Calculated properties

When Hg₅SSeTe₃ (R3m) is calculated with LDA (remark: doubtful: it includes the strain energy of another functional's geometry), the energy of formation is -0.12 eV/atom. We ran PET-OMat-S (machine-learned potential) on Au₃La₂Sn₆ (I4mm) and found that its energy of formation is -0.53 eV/atom. We ran RPA@r2SCAN on SrAu3 (R-3m) and found that its energy of formation is -0.48 eV/atom. When Ta₇Zn₆ (R3̄m) is calculated with PET-OMAD-S (machine-learned potential), the energy of formation is -0.06 eV/atom. When HgMg₅Se₄Te₂ (P3m1) is calculated with PET-OMat-S (machine-learned potential), the energy of formation is -0.95 eV/atom. We ran RPA@r2SCAN on In₂Ni₃ (P3̄m1) and found that its energy of formation is -0.01 eV/atom. When Al₄PtRh₃ (R3̄m) is calculated with RPA@r2SCAN, the energy of formation is -1.04 eV/atom. When C5H8Cl8V2O5 (P21/c) is calculated with r2SCAN+D3(BJ), the energy of formation is -0.92 eV/atom. We ran r2SCAN+rVV10 on CCoLa₂Pt (P4/mmm) and found that its energy of formation is -0.56 eV/atom. When AlIn₇Sb₈ (Amm2) is calculated with r²SCAN, the energy of formation is -0.24 eV/atom. When Cu₂Ni₃ (R3̄m) is calculated with HSE06 (remark: doubtful: it includes the strain energy of another functional's geometry), the energy of formation is -0.03 eV/atom. We ran BEEF-vdW on Ge₂LaNi₂Ti (P3̄m1) and found that its energy of formation is -0.72 eV/atom. We ran PBEsol on W2PdPtNi2 (P4mm) and found that its energy of formation is -0.04 eV/atom. When SSe₃SnZr (P2₁/m) is calculated with r2SCAN+D3(BJ), the energy of formation is -1.02 eV/atom. When AgF₆Sb (Fm3̄m) is calculated with SCAN (remark: doubtful: it includes the strain energy of another functional's geometry), the energy of formation is -2.16 eV/atom. We ran SevenNet-l3i5 (machine-learned potential) on Cr₂Rh₃ (I4/mmm) and found that its energy of formation is -0.15 eV/atom.